* Zn3O4 [Fd-3m]: PET-MAD-S 1.6 (machine-learned potential) (remark: without LO-TO splitting) top optical phonon 610 cm⁻¹
* SrMgO2 [Pnma]: r²SCAN density 4.328 g/cm³, mean distance to the nearest neighbour 2.124 Å, lattice constant a 5.829 Å, lattice constant b 3.350 Å, lattice constant c 11.31 Å, mean distance from the Mg site to its 4 nearest neighbours 1.989 Å